DFT results

Within PBE+U, Sr₃CrMn₂O₉ in R3m is found to have a net magnetic moment μ of 0.13 μB/atom.